Computed values

The reaction N-H* + Mo(PhEt)2 → N-Mo(PhEt)(PhEt·H)* (Mo(PhEt)2 = bis(ethylbenzene)molybdenum) on amorphous Si3N4 with 4.3 NH2 and 4.3 NH per nm² (1.16 nm² cell, gas at 10 Pa) was studied in transition-state theory on HSE06-D3(BJ)//r²SCAN+rVV10 (remark: r2SCAN+rVV10 missed its lab check on sticking probabilities; a lower path may exist; a structure isn't fully relaxed; crowded by its periodic images; its edge-sharing tetrahedra may be unusually reactive; one patch of a glass that a learned potential made; the product can fall back, so it assumes a further step that takes 1 s; the slab has a lower form; with estimated vibrations), where its base-10 logarithm of the per-site net rate in s⁻¹ at 150 °C, assuming no competing reactions equals -19.3, its base-10 logarithm of the per-site net rate in s⁻¹ at 250 °C, assuming no competing reactions equals -18.7, its base-10 logarithm of the per-site net rate in s⁻¹ at 350 °C, assuming no competing reactions equals -18.3 and its base-10 logarithm of the per-site net rate in s⁻¹ at 450 °C, assuming no competing reactions equals -17.9.
The reaction O-H* + MoCp2H2 → O-MoH(C5H5)2* + H2 (MoCp2H2 = bis(cyclopentadienyl)dihydridomolybdenum) at a full inhibitor layer of bis(dimethylamino)dimethylsilane (bound by SiMe2(NMe2)2 + H* → SiC4H12N* + C2H7N; 2.1 per nm²) on amorphous SiO2 with 4.1 OH per nm² (1.45 nm² cell, gas at 10 Pa) was studied in transition-state theory on optB88-vdW//r²SCAN+rVV10 (remark: not checked against measurements; a spectator ligand has slipped on or left its metal; an unconfirmed saddle; one patch of a glass that a learned potential made; the separated products may be too high; the slab has a lower form; with estimated vibrations), where its base-10 logarithm of the per-site net rate in s⁻¹ at 150 °C, assuming no competing reactions equals -23.2, its base-10 logarithm of the per-site net rate in s⁻¹ at 250 °C, assuming no competing reactions equals -18.8 and its base-10 logarithm of the per-site net rate in s⁻¹ at 350 °C, assuming no competing reactions equals -15.9.
The reaction [C7H5O]* + Hf(NMe2)4 → NMe2* + [C7H5O]Hf(NMe2)3* (Hf(NMe2)4 = tetrakis(dimethylamido)hafnium) at a full inhibitor layer of benzaldehyde (bound by benzaldehyde → C7H5O* + ½ H2; 2.5 per nm²) on pristine Ru(0001) (10 Pa gas pressure, 1.57 nm² cell) was studied in transition-state theory on rev-vdW-DF2//r²SCAN+rVV10 (remark: not checked against measurements; from a constrained structure, not a true saddle; the final products' energy is unknown; with estimated vibrations), where its base-10 logarithm of the per-site net rate in s⁻¹ at 150 °C, assuming no competing reactions equals -25.8, its base-10 logarithm of the per-site net rate in s⁻¹ at 250 °C, assuming no competing reactions equals -22.1 and its base-10 logarithm of the per-site net rate in s⁻¹ at 350 °C, assuming no competing reactions equals -19.6.
Within transition-state theory on optB88-vdW//r²SCAN+rVV10, the reaction Mo(CO)6 → Mo(CO)5* + CO at a full inhibitor layer of benzotriazole (bound by benzotriazole + OH* → C6H4N3* + H2O; 3.6 per nm²), less one molecule per cell, on amorphous Al2O3 with 7.2×10¹⁴ OH/cm² (10 Pa gas pressure, 1.11 nm² cell) (remark: not checked against measurements; one patch of a glass that a learned potential made; the slab has a lower form; with estimated vibrations) is found to have a base-10 logarithm of the per-site net rate in s⁻¹ at 150 °C, assuming no competing reactions of -7.5, a base-10 logarithm of the per-site net rate in s⁻¹ at 250 °C, assuming no competing reactions of -6.2 and a base-10 logarithm of the per-site net rate in s⁻¹ at 350 °C, assuming no competing reactions of -5.3.
Within transition-state theory on optB88-vdW//r²SCAN+rVV10, the reaction HfCp(NMe2)3 → C11H22HfN3* + H* (by C-H scission; HfCp(NMe2)3 = (cyclopentadienyl)tris(dimethylamido)hafnium) at a full inhibitor layer of ethanol (bound by EtOH → C2H5O* + ½ H2; 4.7 per nm²), less one molecule per cell, on pristine Cu(111) (10 Pa gas pressure, 1.48 nm² cell) (remark: not checked against measurements; assumes that the H is carried off; the inhibitors move aside, over an unknown barrier; with estimated vibrations) is found to have a base-10 logarithm of the per-site net rate in s⁻¹ at 150 °C, assuming no competing reactions of -5.4, a base-10 logarithm of the per-site net rate in s⁻¹ at 250 °C, assuming no competing reactions of -4.9 and a base-10 logarithm of the per-site net rate in s⁻¹ at 350 °C, assuming no competing reactions of -4.5.
Within transition-state theory on ωB97M-V//r²SCAN+rVV10, the reaction O-H* + HfCl4 → O-HfCl3* + HCl at a full inhibitor layer of (dimethylamino)trimethylsilane (bound by SiMe3(NMe2) + H* → SiC3H9* + C2H7N; 2.5 per nm²) on amorphous HfO2 with 6.7×10¹⁴ OH/cm² (10 Pa gas pressure, 1.19 nm² cell) (remark: not checked against measurements; one patch of a glass that a learned potential made; with estimated vibrations) is found to have a base-10 logarithm of the per-site net rate in s⁻¹ at 150 °C, assuming no competing reactions of 0.4, a base-10 logarithm of the per-site net rate in s⁻¹ at 250 °C, assuming no competing reactions of 2.6 and a base-10 logarithm of the per-site net rate in s⁻¹ at 350 °C, assuming no competing reactions of 2.3.
The reaction HfCl4 → HfCl3* + Cl* at a full inhibitor layer of tris(dimethylamino)(methyl)silane (bound by SiMe(NMe2)3 → SiC5H15N2* + C2H6N*; 1.3 per nm²), less one molecule per cell, on pristine W(110) (10 Pa gas pressure, 1.48 nm² cell) was studied in transition-state theory on rev-vdW-DF2//r²SCAN+rVV10 (remark: not checked against measurements; the product can fall back, so it assumes a further step that takes 1 s; with estimated vibrations), where its base-10 logarithm of the per-site net rate in s⁻¹ at 150 °C, assuming no competing reactions equals -3.3, its base-10 logarithm of the per-site net rate in s⁻¹ at 250 °C, assuming no competing reactions equals -2.6 and its base-10 logarithm of the per-site net rate in s⁻¹ at 350 °C, assuming no competing reactions equals -2.1.
Within transition-state theory on r²SCAN+rVV10, the reaction HexSH → C6H13* + S* + H* (in which further bonds part too; HexSH = hexanethiol) on bare Mo(110) (1.12 nm² cell, gas at 10 Pa) (remark: this method missed its lab check on sticking probabilities; crowded by its periodic images; other bonds change too; with estimated vibrations) is found to have a base-10 logarithm of the per-site net rate in s⁻¹ at 150 °C, assuming no competing reactions of 3.6, a base-10 logarithm of the per-site net rate in s⁻¹ at 250 °C, assuming no competing reactions of 4.3, a base-10 logarithm of the per-site net rate in s⁻¹ at 350 °C, assuming no competing reactions of 4.3 and a base-10 logarithm of the per-site net rate in s⁻¹ at 450 °C, assuming no competing reactions of 4.3.
Within transition-state theory on rev-vdW-DF2//r²SCAN+rVV10, the reaction Ru(tmm)(CO)3 → Ru(tmm)(CO)2* + CO* (Ru(tmm)(CO)3 = tricarbonyl(trimethylenemethane)ruthenium) at a full inhibitor layer of pivalic acid (bound by tBuCOOH → C5H9O2* + ½ H2; 3.9 per nm²), less one molecule per cell, on TiN(100) (clean surface) (10 Pa gas pressure, 1.78 nm² cell) (remark: not checked against measurements; from a constrained structure, not a true saddle; the product can fall back, so it assumes a further step that takes 1 s; with estimated vibrations) is found to have a base-10 logarithm of the per-site net rate in s⁻¹ at 150 °C, assuming no competing reactions of -39.2, a base-10 logarithm of the per-site net rate in s⁻¹ at 250 °C, assuming no competing reactions of -34.3 and a base-10 logarithm of the per-site net rate in s⁻¹ at 350 °C, assuming no competing reactions of -31.0.